DFT results

r2SCAN+rVV10 gives a full inhibitor layer of butanethiol (bound by BuSH → C4H9S* + ½ H2) on pristine Cu(110) (lateral cell area 1.08 nm², 5.6 molecules per square nanometre) a diameter of the largest gap after removing the most weakly bound molecule of 0.8 Å, a covered area fraction (van der Waals spheres) of 0.99, a diameter of the largest pinhole in the layer of 0.5 Å and a mean molecular height above the surface, measured to the topmost atom of 7.2 Å.
r2SCAN+rVV10 gives the etch step *TiF2 + HCl(g) → *TiF2-Cl + H (on 1 F) (HCl splitting its H-Cl bond) on fluorinated anatase TiO2(101), with 5.2 terminal F and 5.2 bridging F per nm² (cell area 1.16 nm²) (remark: not checked against measurements) a ΔE_ads prior to reaction (< 0 when bound) of -0.22 eV and an energy of the same dissociation (from the separated reactants to its lowest product found, which may be bonded otherwise than in the equation) of 0.72 eV.
PBEsol (partly with r2SCAN force constants) + T-matrix and Boltzmann transport gives fluorine replacing arsenic (FAs) in cubic BAs (No. 216) (defect charge +1, spin moment 1 μB, off-site F configuration, scattering by free carriers excluded) (remark: the same calculation in r2SCAN missed its lab check on dopants that give free carriers; leaves out scattering by the defect's spin or reorientation; from a small supercell, whose images affect the defect strongly) a defect density required to reduce the lattice thermal conductivity by 10% at 300 K of 3e+17 cm⁻³ and a defect density required to reduce the lattice thermal conductivity by 50% at 300 K of 3.1e+18 cm⁻³.
r2SCAN+rVV10 gives SiMe2(NMe2)2 adsorbed on bare rutile SnO2(110) (coverage 0.78 × 10¹⁴ cm⁻², molecular state) (remark: at best metastable, as a reacted form is lower in r2SCAN+rVV10) a surface deformation energy of 0.84 eV, an adsorbate distortion energy of 1.12 eV, an adsorbate-slab interaction energy, excluding deformation energies of -4.32 eV and a nonlocal dispersion contribution to the adsorption energy of -0.87 eV.
transition-state theory on HSE06-D3(BJ)//r2SCAN+rVV10 predicts that triisobutylaluminium adsorbed on amorphous SiO2 with 4.1 OH per nm² (1.45 nm² cell, gas at 10 Pa) (remark: not checked against measurements; one patch of a glass that a learned potential made; the slab has a lower form) has a log10 of the equilibrium fractional coverage of the molecular (non-dissociated) precursor state at 250 °C, ignoring its reactions of -1.2.
B2GP-PLYP-D3(BJ)//ωB97X-D3(BJ) gives the gas-phase ion-pair formation e⁻ + IrMe(CO)2 → Ir(CO)2⁻ + CH3⁺ + e⁻ (remark: not checked against measurements) a thermochemical threshold at 0 K of 9.80 eV.
optB88-vdW//rev-vdW-DF2 gives breakdown of Al(CH3)Cl2 already adsorbed on Al/Ni-terminated NiAl(110) into AlCl2* and CH3* (remark: this method puts whole depositions too far uphill) an energy of reaction with all species adsorbed separately of 0.58 eV.
r2SCAN+rVV10//rev-vdW-DF2 predicts that the reaction MoH2Cp2* + O* → MoH2(cyclo[CCHCHCHCH])(Cp)* + OH* on Mo(321) (remark: this method puts whole depositions too far uphill) has an energy of reaction with all species adsorbed separately of -0.79 eV.
B2GP-PLYP-D3(BJ)//ωB97X-D3(BJ) gives gaseous Sn(SH)⁻ (triplet, anion of: (sulfanyl)tin) (remark: the singlet is spin-contaminated, so the true gap is probably about twice this) an electronic energy difference (singlet minus triplet) of 0.20 eV.
r2SCAN+rVV10 predicts that the reaction Ru(EtCp)2 → C14H17Ru* + H* (by C-H scission; Ru(EtCp)2 = bis(ethylcyclopentadienyl)ruthenium) at a full inhibitor layer of bis(dimethylamino)dimethylsilane (bound by SiMe2(NMe2)2 → SiC6H17N2* + ½ H2; 0.7 per nm²) on pristine Co(0001) (surface cell area 1.47 nm²) (remark: the inhibitors move aside, over an unknown barrier) has an interatomic distance between the reacting carbon and hydrogen atoms at the transition state of 1.55 Å, an interatomic distance between the reacting hydrogen and cobalt atoms at the transition state of 1.53 Å and an interatomic distance between the reacting carbon and cobalt atoms at the transition state of 1.95 Å.
DFT-r2SCAN gives KHg2 (Imma) (r2SCAN structure, axes a < b < c) a ρ₀λ product along a (constant mean free path approximation) of 18.1 ×10⁻¹⁶ Ω m², a ρ₀λ product along b (constant mean free path approximation) of 15.7 ×10⁻¹⁶ Ω m², a (ρ₀λ)_c, constant mean free path of 22.0 ×10⁻¹⁶ Ω m² and a ratio λ/⟨σ⟩ of mean free path to direction-averaged conductivity (constant λ) of 18.3 ×10⁻¹⁶ Ω m².
r2SCAN-D4//ωB97X-D3(BJ) gives the gas-phase dissociative ionization e⁻ + Nb(NtBu)F2 → NbF2 + NtBu⁺ (rearranged) + 2 e⁻ (remark: not checked against measurements) a thermochemical threshold at 0 K of 11.01 eV.
PBEsol on r2SCAN+rVV10 geometries predicts that a free-standing (001) film of 8 cation layers cut from polar orthorhombic (Pca21) HfO2 (polar axis c, with 2 H2O taken up on each face per 26 Å² cell, faces named by its polarization as cut) (remark: the same calculation in r2SCAN+rVV10 missed its lab check; the film left that phase as it relaxed, and what it became depends on the search; rough, as the bare film leaves this phase) has a ΔE per adsorbed H2O with respect to the clean film (negative when adsorption is favored) of -1.379 eV.
HSE06+rVV10 on r2SCAN+rVV10 geometries gives Zn single atom + V_S(top) + V_S(bottom), nearest pair, in free-standing 1T-PtS2 monolayer (remark: not checked against measurements; the empty opening is metastable; a trap on the path costs more to leave) a barrier to cross the sheet from its landing position of 0.87 eV.
ωB97M-V//ωB97X-D3(BJ) predicts that gaseous CoCp2 (name: bis(cyclopentadienyl)cobalt) (remark: a ground state's spin is unsure) has a cobalt 3d content of the orbital vacated by vertical electron removal of 54 %, a carbon 2p content of the orbital vacated by vertical electron removal of 46 % and a r_rms (ionized orbital, vertical ionization) of 1.8 Å.
ωB97M(2)//PBE0-D3(BJ) gives the gas-phase reaction La(NEt2)3 + NH3 → La(NH2)(NEt2)2 + HNEt2 (remark: not checked against measurements; the saddle lies below the separated products; the reactants first form a complex; the barrier from the reactants' complex may be much higher) a ΔH^‡ at 298 K for one step, referenced to isolated reactants of -39.1 kJ/mol.